{"formula": "amorphous multicomponent oxide with In, Ga and Zn cations in a mole ratio of 4:1:1", "case": "O atom (neighbours Ga at 1.88 Å (which has 4 O), In at 2.20 Å (5 O), In at 2.22 Å (6 O), In at 2.32 Å (6 O)), pristine, quenched model 7", "xc": "r²SCAN ΔSCF", "remark": "not checked against measurements; a learned potential made the glass", "O 1s core-level shift (CLS) from the mean O binding energy in the pristine film [eV]": 0.42}
{"formula": "α-cristobalite SiO2 (101) with silanol number αOH = 4.9 nm⁻² (single silanols)", "case": "O atom (in Cl2H2O2W; bonded to H and W; accepting an H bond from O; one of 2 alike) of the adsorbed product of the step O-WCl3(OH)* + H2O → O-WCl2(OH)2* + HCl (earlier: WCl5 binds at O-H and loses Cl as HCl, then H2O replaces the grafted group's Cl with OH, releasing HCl), adsorbed at a surface density of 0.61 × 10¹⁴ per cm²", "xc": "r²SCAN ΔSCF on r²SCAN+rVV10 geometries", "remark": "not checked against measurements; the product may have lower forms", "oxygen 1s core-electron binding energy shift (ΔCEBE) from O bonded to 2 H in gaseous H2O [eV]": -2.02, "O 1s BE shift, initial-state part (reference: O bonded to 2 H in gas-phase H2O) [eV]": 1.00, "O 1s final-state shift (screening part only) vs. O bonded to 2 H in H2O(g) [eV]": -3.02}
{"formula": "(0001) face of wurtzite-structure ZnO after hydroxylation, carrying 5.6 OH bridges per nm²", "case": "O atom (in HO2; bonded to H and O, and to Zn of the surface; donating an H bond to O) of the adsorbed product of the step OH* + H2O2 → OOH* + H2O, adsorbed at a surface density of 0.92 × 10¹⁴ per cm²", "xc": "HSE06 ΔSCF on r²SCAN+rVV10 geometries", "remark": "not checked against measurements; the slab has an unscreened polarization field; the product may have lower forms; less sure, as electrons probably drifted into a level that the hole pulls down", "O 1s BE shift (ref. O bound to H and O in H2O2 gas) [eV]": -5.18}
{"formula": "fully NH-covered TiN(111), with NH on the N sites that continue the bulk lattice", "case": "O atom (bonded to C) of intact adsorbed CO, adsorbed at a surface density of 1.08 × 10¹⁴ per cm²", "xc": "r²SCAN ΔSCF on r²SCAN+rVV10 geometries", "remark": "not checked against measurements; an idealized termination; a bond of the surface opens; the hole is probably overscreened in this small cell", "BE(O 1s) + Φ(adsorbate-free surface) − BE(O 1s, O bonded to C in CO gas) [eV]": -6.39, "electronic relaxation part of the work-function-corrected oxygen 1s XPS shift vs. O attached to C in CO vapour (Φ of the adsorbate-free surface added) [eV]": -4.31}